Simulation summary

| Formula | Space group | System | Theory | Volume [Å³/atom] |
|---|---|---|---|---|
| ordered CaPb2Te1.5Se1.5 | Pmmm | periodic 1/1 multilayer | SevenNet-0 (machine-learned potential) | 31.9 |
| ordered InAs0.5P0.5 | P4/mmm | periodic 1/1 multilayer | r2SCAN | 21.9 |
| LiAu2 | Fd-3m | - | PET-MAD-S 1.6 (machine-learned potential) | 19.1 |
| ordered Ba0.5Sr0.5FeCoP2 | C222 | periodic 2/2 multilayer | SOGGA | 16.3 |
| Bi4TeSeS | R-3m | periodic 2/2 multilayer | r2SCAN+D3(BJ) | 31.2 |
| BaAg2Ga | R-3m | - | r2SCAN | 26.6 |
| TiSnO4 | P2/c | periodic 1/1 multilayer | r2SCAN | 11.1 |
| Ni6CuAu | P2/m | periodic 1/1 multilayer | PBEsol | 11.4 |
| MnFeCo2Ge2 | P21/c | periodic 2/2 multilayer | PBEsol | 12.0 |
| ordered Cu2GeSe1.5S1.5 | Pmm2 | periodic 2/2 multilayer | PBEsol | 19.5 |
| MoRuSi | P-6m2 | - | mBEEF | 13.6 |
| AgAu | P4/mmm | periodic 3/3 multilayer | r2SCAN | 17.6 |